Calculated properties

| Crystal | Symmetry | System | Theory | Remark | Result |
|---|---|---|---|---|---|
| an extra Cu atom in amorphous Zn2SiO4 | - | charge +2, Fermi level at mid-gap, mean over cells' lowest sites | PBEsol on r²SCAN geometries | not checked against measurements; a learned potential made the glass | solution energy (against bulk Cu) 0.68 eV; solution energy (against a free Cu atom) -3.39 eV |
| interstitially incorporated K in amorphous Zn2SiO4 | - | charge +1, Fermi level at mid-gap, mean over cells' lowest sites | r²SCAN+rVV10 on r²SCAN geometries | not checked against measurements; a learned potential made the glass | solution energy (against bulk K) -2.81 eV; solution energy (against a free K atom) -3.73 eV |
| Cu | #225 | bound vacancy–iodine pair, I next to 12 Cu, including the vacancy's formation, I taken from I2 gas | RPBE on rescaled r²SCAN geometries | not checked against measurements | solution energy (without zero-point energy) 2.83 eV; solution energy (with zero-point energy from r2SCAN) 2.85 eV |
| RuAl | #221 | chlorine trapped by the ruthenium vacancy, Cl next to 8 Al and 3 Ru, including the vacancy's formation, Cl taken from Cl2 gas, removed Ru referred to the pure element | RPBE on rescaled r²SCAN geometries | not checked against measurements | solution energy (without zero-point energy) 3.11 eV; solution energy (with zero-point energy from r2SCAN) 3.12 eV |
| interstitially incorporated Ir in amorphous TiB2 | - | relaxed from the largest voids, mean over sites | PBEsol on r²SCAN geometries | not checked against measurements; a learned potential made the glass; the glass settled further at some sites | solution energy (against bulk Ir) -1.19 eV |
| Ag | #225 | bound vacancy–fluorine pair, F next to 12 Ag, including the vacancy's formation, F taken from F2 gas | r²SCAN+rVV10 on rescaled r²SCAN geometries | not checked against measurements | solution energy (without zero-point energy) -1.74 eV |
| interstitially incorporated Mo in amorphous WSi2 | - | relaxed from the largest voids, mean over sites | RPBE on r²SCAN geometries | not checked against measurements; a learned potential made the glass | solution energy (against bulk Mo) -0.33 eV |
| interstitially incorporated Ir in amorphous Al2O3 | - | charge -1, Fermi level at mid-gap, mean over cells' lowest sites | HSE06 on r²SCAN geometries | not checked against measurements; a learned potential made the glass | solution energy (against a free Ir atom) -1.53 eV |
| an extra Y atom in amorphous Ti42C17N41 | - | relaxed from the largest voids, mean over sites | RPBE on r²SCAN geometries | not checked against measurements; a learned potential made the glass | solution energy (against bulk Y) -2.46 eV |
| an extra Ir atom in amorphous Si3N4 | - | charge 0, mean over cells' lowest sites | DD-PBE0 on r²SCAN geometries | not checked against measurements; a learned potential made the glass; the guest binds to a flaw of the glass in some cells; the glass settled further in some cells | solution energy (against a free Ir atom) -4.30 eV |
| interstitially incorporated Cu in amorphous TeO2 | - | charge -1, Fermi level at mid-gap, mean over cells' lowest sites | r2SCAN | not checked against measurements; a learned potential made the glass | solution energy (against bulk Cu) 0.96 eV; solution energy (against a free Cu atom) -2.93 eV |
| TiN | Fm-3m | interstitial Zn | RPBE on r²SCAN geometries | not checked against measurements | solution energy (against bulk Zn) 8.94 eV |